DFT results

Task: estimate the r2SCAN result for CaCuAuSi2 (I-4m2, No. 119).
Answer: average volume per atom 17.4 Å^3/atom

Q: What does r2SCAN give for NaSr2AcO4 (P2/m, No. 10)?
A: The average volume per atom is 17.2 Å^3/atom.

Task: estimate the r2SCAN result for Sc2Rh3Zn (P-3m1, No. 164).
Answer: average volume per atom 15.3 Å^3/atom

Q: What does r2SCAN+U give for Li2Fe4O3F8 (P-1, No. 2)?
A: The average volume per atom is 11.6 Å^3/atom.